{"formula": "beta-gallium oxide", "case": "Mo_{Ga} center, Ga site with 6 O ligands, mean bond length 2.00 Å, net spin moment 0 μB when the charge is +3 and 1 μB when it is +2, metastable geometry at charge +3", "xc": "r2SCAN meta-GGA", "mass-weighted displacement ΔQ between charge states +3 and +2 [amu^½ Å]": 2.15, "max. atomic displacement, +3/+2 [Å]": 0.11}
{"formula": "β-silicon nitride", "sg": "#176", "case": "V_{N}–B_{Si} pair, N site with 3 Si ligands, mean bond length 1.73 Å, net spin moment 1 μB when the charge is +1 and 0 μB when it is 0", "xc": "r2SCAN meta-GGA", "remark": "one charge is never the lowest (negative U)", "mass-weighted displacement ΔQ between charge states +1 and 0 [amu^½ Å]": 2.75, "max. atomic displacement, +1/0 [Å]": 0.34}
{"formula": "baddeleyite (zirconia)", "case": "C_{i} center, μ_tot(q = +3) = 1 μB, μ_tot(q = +2) = 0 μB, q = +2 in a metastable atomic configuration", "xc": "r2SCAN meta-GGA", "remark": "one charge is never the lowest (negative U)", "mass-weighted displacement ΔQ between charge states +3 and +2 [amu^½ Å]": 2.48, "max. atomic displacement, +3/+2 [Å]": 0.32}
{"formula": "α-alumina", "case": "C_{Al} center, spin magnetic moments of 0 and 1 μB in charge states +1 and 0, respectively", "xc": "HISS", "mass-weighted displacement ΔQ between charge states +1 and 0 [amu^½ Å]": 1.51, "max. atomic displacement, +1/0 [Å]": 0.19}
{"formula": "diamond cubic Si", "sg": "Fd-3m", "case": "Au on Si's site next to interstitial Li, net spin 1 μB at charge -1 and 0 μB at charge -2", "xc": "HISS", "mass-weighted displacement ΔQ between charge states -1 and -2 [amu^½ Å]": 1.73, "max. atomic displacement, -1/-2 [Å]": 0.08}
{"formula": "diamond-cubic Ge", "sg": "Fd-3m", "case": "B on Ge's site next to N on Ge's site, net spin 0 μB at charge 0 and 1 μB at charge -1", "xc": "r2SCAN meta-GGA", "remark": "the pair isn't bound at some charges", "mass-weighted displacement ΔQ between charge states 0 and -1 [amu^½ Å]": 1.03, "max. atomic displacement, 0/-1 [Å]": 0.08}
{"formula": "rhombohedral lanthanum aluminate", "sg": "#167", "case": "Ti_{Al} center, spin magnetic moments of 0 and 1 μB in charge states +1 and 0, respectively", "xc": "r2SCAN meta-GGA", "mass-weighted displacement ΔQ between charge states +1 and 0 [amu^½ Å]": 1.77, "max. atomic displacement, +1/0 [Å]": 0.08}
{"formula": "magnesium oxide (MgO)", "case": "C_{O} center, spin magnetic moments of 0 and 1 μB in charge states +6 and +5, respectively", "xc": "HISS", "remark": "it has rearranged away from the named sites; one charge is never the lowest (negative U); an unsure charge correction", "mass-weighted displacement ΔQ between charge states +6 and +5 [amu^½ Å]": 1.95, "max. atomic displacement, +6/+5 [Å]": 0.22}
{"formula": "bixbyite indium oxide", "case": "V_{O}–V_{In} pair, In site with 6 O ligands, mean bond length 2.19 Å, net spin moment 2 μB when the charge is +3 and 1 μB when it is +2", "xc": "r2SCAN meta-GGA", "remark": "the same atoms are lower as another defect; one charge would lose its carrier to a band", "mass-weighted displacement ΔQ between charge states +3 and +2 [amu^½ Å]": 2.17, "max. atomic displacement, +3/+2 [Å]": 0.11}
{"formula": "interstitial H near the interface of orthorhombic HfO2(100) on amorphous SiO2", "case": "4.0 Å into the orthorhombic HfO2 from interface 2, bonded to 1 O at charge +1, bonded to 3 Hf at charge -1", "xc": "HSE06 hybrid DFT", "remark": "one site in one model; this method missed its lab check; includes rebonding", "mass-weighted displacement ΔQ between charge states +1 and -1 [amu^½ Å]": 8.4}
{"formula": "4H-silicon carbide", "case": "P_{C}–As_{Si} pair, C on h and Si on k, m = 0 μB at charge +2, m = 1 μB at charge +1, q = +2 in a metastable configuration", "xc": "HSE06 hybrid DFT", "remark": "the same atoms are lower as another defect; one charge is never the lowest (negative U); the pair isn't bound at some charges", "mass-weighted displacement ΔQ between charge states +2 and +1 [amu^½ Å]": 2.24, "max. atomic displacement, +2/+1 [Å]": 0.23}
{"formula": "wurtzite AlN", "sg": "P63mc", "case": "Au on Al's site, net spin 3 μB at charge +1 and 2 μB at charge 0", "xc": "HISS", "mass-weighted displacement ΔQ between charge states +1 and 0 [amu^½ Å]": 2.22, "max. atomic displacement, +1/0 [Å]": 0.14}
{"formula": "quartz (silica)", "sg": "#154", "case": "B_{i} center, μ_tot(q = +2) = 1 μB, μ_tot(q = +1) = 0 μB, q = +1 in a metastable atomic configuration", "xc": "HSE06 hybrid DFT", "remark": "one charge is never the lowest (negative U)", "mass-weighted displacement ΔQ between charge states +2 and +1 [amu^½ Å]": 6.79, "max. atomic displacement, +2/+1 [Å]": 0.73}
{"formula": "zinc oxide (ZnO)", "case": "V_{Zn}–N_{O} pair, spin magnetic moments of 1 and 2 μB in charge states +2 and +1, respectively", "xc": "HSE06 hybrid DFT", "remark": "one charge is never the lowest (negative U); the same atoms are lower as another defect; it has rearranged away from the named sites", "mass-weighted displacement ΔQ between charge states +2 and +1 [amu^½ Å]": 12.52, "max. atomic displacement, +2/+1 [Å]": 1.74}
{"formula": "rutile SnO2", "sg": "P42/mnm", "case": "C on O's site, net spin 1 μB at charge +5 and 0 μB at charge +4, in a metastable form at charge +5", "xc": "HISS", "remark": "it has rearranged away from the named sites; one charge is never the lowest (negative U); the same atoms are lower as another defect; an unsure charge correction", "mass-weighted displacement ΔQ between charge states +5 and +4 [amu^½ Å]": 4.92, "max. atomic displacement, +5/+4 [Å]": 0.40}
{"formula": "IGZO (InGaZnO4)", "sg": "#10", "case": "H_{i}–V_{In} pair, cation-ordered structure, In site coordinated by 6 O, average distance 2.19 Å, total magnetic moment 1 μB for q = +1 and 0 μB for q = 0", "xc": "HSE06 hybrid DFT", "remark": "one charge is never the lowest (negative U)", "mass-weighted displacement ΔQ between charge states +1 and 0 [amu^½ Å]": 3.45, "max. atomic displacement, +1/0 [Å]": 0.25}
{"formula": "antiferrodistortive strontium titanate", "case": "Au_{Ti} center, spin magnetic moments of 1 and 0 μB in charge states 0 and -1, respectively", "xc": "HSE06 hybrid DFT", "remark": "one charge is never the lowest (negative U); depends on the cell's size; may include a distortion of the host itself", "mass-weighted displacement ΔQ between charge states 0 and -1 [amu^½ Å]": 3.81, "max. atomic displacement, 0/-1 [Å]": 0.36}
{"formula": "gallium nitride (GaN)", "case": "V_{Ga}–Zn_{Ga} pair, μ_tot(q = 0) = 0 μB, μ_tot(q = -1) = 1 μB, q = -1 in a metastable atomic configuration", "xc": "r2SCAN meta-GGA", "remark": "the same atoms are lower as another defect", "mass-weighted displacement ΔQ between charge states 0 and -1 [amu^½ Å]": 2.14, "max. atomic displacement, 0/-1 [Å]": 0.12}
{"formula": "ordered Hf0.5Zr0.5O2", "sg": "#7", "case": "V_{O}–Sc_{Hf} pair, O site, 2 Hf + 2 Zr neighbours at a mean 2.19 Å, net moment 0 μB at charge -1 and 1 μB at charge -2", "xc": "r2SCAN meta-GGA", "remark": "the pair isn't bound at some charges", "mass-weighted displacement ΔQ between charge states -1 and -2 [amu^½ Å]": 1.86, "max. atomic displacement, -1/-2 [Å]": 0.11}
{"formula": "monoclinic HfO2", "sg": "P21/c", "case": "W on Hf's site next to a vacancy of Hf, net spin 0 μB at charge 0 and 1 μB at charge -1", "xc": "r2SCAN meta-GGA", "remark": "one charge is never the lowest (negative U)", "mass-weighted displacement ΔQ between charge states 0 and -1 [amu^½ Å]": 5.76, "max. atomic displacement, 0/-1 [Å]": 1.04}
{"formula": "a Ga vacancy near the interface of Al2O3 on In0.5Ga0.5As(110)", "case": "9.1 Å into the In0.5Ga0.5As from interface 2, the lower (110) face of In0.5Ga0.5As against Al2O3, at a site bonded to 4 As", "xc": "HSE06 hybrid DFT", "remark": "one site in one model; the defect moves or rebonds away from this site; this method missed its lab check; includes rebonding", "mass-weighted displacement ΔQ between charge states +1 and -3 [amu^½ Å]": 25.5}
{"formula": "O vacancy near the interface of amorphous HfO2 on monolayer WS2", "case": "6.1 Å from interface 2 in a-HfO2, coordinated by 3 Hf", "xc": "HSE06+D3(BJ)", "remark": "one site in one model; one charge is only metastable; a nearby site is lower; a lower state of another sort isn't counted; not converged with the cell's size; a lower structure may be missing; this method missed its lab check; includes rebonding", "mass-weighted displacement ΔQ between charge states +2 and 0 [amu^½ Å]": 20.7}
{"formula": "rutile GeO2", "sg": "P42/mnm", "case": "vanadium (V, which isn't a vacancy) on Ge's site, net spin 1 μB at charge 0 and 2 μB at charge -1", "xc": "r2SCAN meta-GGA", "mass-weighted displacement ΔQ between charge states 0 and -1 [amu^½ Å]": 0.82, "max. atomic displacement, 0/-1 [Å]": 0.06}
{"formula": "carbon (C)", "sg": "#227", "case": "Mg_{C}–Ge_{C} pair, spin magnetic moments of 1 and 0 μB in charge states -1 and -2, respectively", "xc": "r2SCAN meta-GGA", "remark": "it has rearranged away from the named sites; the pair isn't bound at some charges; one charge would lose its carrier to a band", "mass-weighted displacement ΔQ between charge states -1 and -2 [amu^½ Å]": 0.85, "max. atomic displacement, -1/-2 [Å]": 0.10}
{"formula": "O_i near the a-ZrO2/a-Al2O3 interface", "case": "1.5 Å deep in a-Al2O3 from interface 1, coordination 1 Al + 3 Zr (q = +2), 3 Al + 1 Zr (q = -2)", "xc": "HSE06 hybrid DFT", "remark": "one site in one model; the defect moves or rebonds away from this site; its depth differs with its charge; this method missed its lab check; includes rebonding", "mass-weighted displacement ΔQ between charge states +2 and 0 [amu^½ Å]": 18.0}
{"formula": "A-type lanthanum oxide", "case": "C_{O} center, spin magnetic moments of 2 and 1 μB in charge states +2 and +1, respectively", "xc": "HSE06 hybrid DFT", "remark": "one charge is never the lowest (negative U)", "mass-weighted displacement ΔQ between charge states +2 and +1 [amu^½ Å]": 3.41, "max. atomic displacement, +2/+1 [Å]": 0.28}
{"formula": "sinoite (disilicon dinitride oxide)", "case": "Sc_{Si} center, spin magnetic moments of 1 and 0 μB in charge states 0 and -1, respectively", "xc": "DD-r2SCAN", "mass-weighted displacement ΔQ between charge states 0 and -1 [amu^½ Å]": 2.07, "max. atomic displacement, 0/-1 [Å]": 0.23}
{"formula": "h-boron nitride", "sg": "#194", "case": "C_{B} center, spin magnetic moments of 0 and 1 μB in charge states +1 and 0, respectively", "xc": "r2SCAN meta-GGA", "mass-weighted displacement ΔQ between charge states +1 and 0 [amu^½ Å]": 0.63, "max. atomic displacement, +1/0 [Å]": 0.13}
{"formula": "zinc-blende GaAs", "sg": "F-43m", "case": "interstitial Au, net spin 1 μB at charge 0 and 0 μB at charge -1, in a metastable form at charge -1", "xc": "HISS", "remark": "one charge is never the lowest (negative U)", "mass-weighted displacement ΔQ between charge states 0 and -1 [amu^½ Å]": 6.43, "max. atomic displacement, 0/-1 [Å]": 0.45}
{"formula": "H interstitial adjacent to the Ga-terminated GaAs(001)/HfO2 interface", "case": "0.7 Å into the amorphous HfO2 from interface 2, the lower cation-terminated (001) face of GaAs against HfO2, bonded to 1 O at charge +1, bonded to 1 O at charge -1", "xc": "HSE06 hybrid DFT", "remark": "one site in one model; a metastable level; the H stays a proton, with its electrons on the stack's own atoms; this method missed its lab check; includes rebonding", "mass-weighted displacement ΔQ between charge states 0 and -1 [amu^½ Å]": 17.6}
{"formula": "F_i near the a-Al2O3/a-InGaZn4O7 interface", "case": "0.3 Å into amorphous Al2O3 from interface 1, bonded to 2 Al at charge +3 and to 1 Al + 1 Zn at charge -1", "xc": "HSE06 hybrid DFT", "remark": "one site in one model; a metastable level; the glass itself may hold the carrier; includes a wider rearrangement of the stack; involves a charge at which the stack's own anions bond to each other; the defect moves or rebonds away from this site; not converged with the cell's size; its depth differs with its charge; this method missed its lab check; includes rebonding", "mass-weighted displacement ΔQ between charge states +3 and 0 [amu^½ Å]": 18.7}
{"formula": "anatase TiO2", "sg": "I41/amd", "case": "Mg on Ti's site, net spin 1 μB at charge +1 and 0 μB at charge 0", "xc": "r2SCAN meta-GGA", "remark": "the same atoms are lower as another defect", "mass-weighted displacement ΔQ between charge states +1 and 0 [amu^½ Å]": 2.24, "max. atomic displacement, +1/0 [Å]": 0.17}